Crystal  Symmetry  Case  Theory  Remark  Result
Ta2TiO6  Cm  -  BEEF-vdW  doubtful: the gap is so narrow that the bands may be crossed or inverted  calculated band gap 0.10 eV
ordered Nb2W0.5Mo2.5 (110) surface  P4/mmm  d_slab = 4.5 Å  DFT-LDA  -  electron work function 4.37 eV
perovskite YTiO3  Pnma  Pt_{Ti} center, on 1 of 8 sublattice sites  r²SCAN  -  maximum site-projected spin moment 0.671 μB
Ba3In2P4  C2/m  -  SevenNet-0 (machine-learned potential)  -  atomic volume 30.6 A^3/atom
Sr2AlNbO6  Fm-3m  In substituting for Nb, 1 in 4  r²SCAN  doubtful  M_tot per cell 1.991 μB
CaH4SeO6  C2/c  -  vdW-DF-cx  -  calculated largest eigenvalue gap in the neighborhood of the Fermi level 3.083 eV; calculated gap between the highest occupied and lowest unoccupied levels 3.083 eV
LaYNi4Ga2  P-6m2  Cu substituting for Ni (next to 3 Ga, 1 La, 3 Ni and 3 Y), 1 in 16  GGA-PBEsol  -  energy of substitution 0.31 eV
RhSbSe4  C2/m  two-dimensional (2D) nanosheet, 2-layer  DFT-LDA  -  calculated band gap 0.72 eV
β-OsP4 (001) surface  -  d_slab = 18.7 Å  SCAN  -  valence band maximum below the vacuum level 5.37 eV
MgCd2HgTe4  R3m  (11-20) surface, 6.9 Å film  r²SCAN  -  valence band maximum below the vacuum level 5.46 eV
NdTlS2  R-3m  Bi_{Nd} center, on 1 of 7 sublattice sites  GGA-PBEsol  doubtful: the cells may be in different spin or electronic states, so their differences needn't come from the stated change  energy of substitution 3.09 eV
BaMg2P2O8  P-3  -  HSE  -  atomic volume 15.4 A^3/atom
ordered In0.2Al0.8P0.8As0.2  Imm2  V_{P}^{0} center (site 2 of 4), supercell size: 30 atoms  GGA-PBEsol  -  calculated largest eigenvalue gap in the neighborhood of the Fermi level 0.454 eV
Mg2PtSn  P63/mmc  -  r²SCAN  -  formation enthalpy -0.60 eV per atom
NaZnAsO4  I-4  (100) surface, 12.8 Å film  HSEsol  -  calculated direct band gap 4.325 eV
Ag2ZnSiTe4  I-4  -  GGA-PBEsol  -  B0 51 GPa